At the PBEsol level, alpha-aluminium shows a calculated density of 2.761 g/cm3, an avg. NN distance rNN of 2.842 Å, an a-axis length of 4.019 Å and a ⟨dNN⟩ (Al site, 12-fold coordination) of 2.842 Å. Measurements on Al (Fm-3m) find a density of 2702 kg/m³ (300 K) and a = 4.05 Å.